Calculations on SrPtAuAl2 (P4/nmm) with r²SCAN yield an Au-site Vzz of 8.85 ×10²¹ V/m², an electric field gradient asymmetry η at the gold nucleus of 0.00, an absolute value of eQV_zz/h at the gold nucleus of 117 MHz and an Au NQR frequency ν_NQR (highest line) of 58.5 MHz.
With r2SCAN+rVV10, we obtain for Hg(CF3SO3)2·2H2O (P-1) a Hg-site Vzz of -39.6 ×10²¹ V/m², an electric field gradient asymmetry η at the mercury nucleus of 0.15, an absolute value of eQV_zz/h at the mercury nucleus of 371 MHz and a Hg NQR frequency ν_NQR (highest line) of 186 MHz.
With r²SCAN, we obtain for Ca2Ir2Si2B (C2/m) an Ir-site Vzz of 6.29 ×10²¹ V/m² and an electric field gradient asymmetry η at the iridium nucleus of 0.95.
With r²SCAN, we obtain for SrIrAl4Si2 (P4/mmm) an Ir-site Vzz of -7.56 ×10²¹ V/m² and an electric field gradient asymmetry η at the iridium nucleus of 0.00.
Calculations on Hf4AuSiC2 (P-6m2) with r²SCAN yield a C-site Vzz of 0.10 ×10²¹ V/m².
Calculations on NiIrSn2 (Pmma) with r²SCAN yield an Ir-site Vzz of -36.3 ×10²¹ V/m² and an electric field gradient asymmetry η at the iridium nucleus of 0.10.
With r²SCAN, we obtain for Rb6HgO4 (P63mc) a Hg-site Vzz of -5.85 ×10²¹ V/m², an electric field gradient asymmetry η at the mercury nucleus of 0.00, an absolute value of eQV_zz/h at the mercury nucleus of 54.8 MHz and a Hg NQR frequency ν_NQR (highest line) of 27.4 MHz.
Calculations on K2BaHg2Se4 (C2/m) with r2SCAN+rVV10 yield a Hg-site Vzz of 22.4 ×10²¹ V/m², an electric field gradient asymmetry η at the mercury nucleus of 0.83, an absolute value of eQV_zz/h at the mercury nucleus of 209 MHz and a Hg NQR frequency ν_NQR (highest line) of 116 MHz.
Calculations on Co2PtSi2 (P4/mbm) with r²SCAN yield a Pt-site Vzz of -13.0 ×10²¹ V/m² and an electric field gradient asymmetry η at the platinum nucleus of 0.00.
With r²SCAN, we obtain for MnIr2Ga8 (C2/m) an Ir-site Vzz of 12.9 ×10²¹ V/m² and an electric field gradient asymmetry η at the iridium nucleus of 0.66.
With r²SCAN, we obtain for La2AuAl (P4/mmm) an Au-site Vzz of -0.71 ×10²¹ V/m² and an electric field gradient asymmetry η at the gold nucleus of 0.00.
Calculations on AuS2Br2 (P-1) with r2SCAN+rVV10 yield an Au-site Vzz of -9.09 ×10²¹ V/m², an electric field gradient asymmetry η at the gold nucleus of 0.53, an absolute value of eQV_zz/h at the gold nucleus of 120 MHz and an Au NQR frequency ν_NQR (highest line) of 62.9 MHz.